Simulation summary

CaCrMnC2 (#119); r2SCAN; largest spin moment within a sphere 2.14 μB
YCu2Sb2 (Cmcm); r2SCAN; volume 20.6 Å³/atom
Nb3Mo4Cr (P4/mmm); r2SCAN; field gradient Vzz (Cr) -2.66 ×10²¹ V/m²; field gradient's asymmetry (Cr) 0.00; quadrupole coupling size (Cr) 9.65 MHz; highest NQR line (Cr) 4.83 MHz
MgZrTi (#63); r2SCAN; plasma frequency 2.55 eV; rms Fermi velocity 2.81 ×10⁵ m/s; resistivity times mean free path 24.7 ×10⁻¹⁶ Ω m²; lowest plasma frequency 1.76 eV; highest plasma frequency 3.00 eV; resistivity times mean free path along best axis 16.7 ×10⁻¹⁶ Ω m²